Simulation summary

PET-MAD-S 1.6 (machine-learned potential) predicts that YSc (space group P-6m2) (+2.4% biaxial strain in the (0001) plane) has an E_strain of 9.267 meV atom⁻¹ and an average in-plane stress (tensile positive) of 2.068 GPa.
GFN1-xTB (tight binding) predicts that diamond (carbon) ((001)-plane biaxial strain: +1.5%) has an E_strain of 9.122 meV atom⁻¹ and an average in-plane stress (tensile positive) of 17.14 GPa.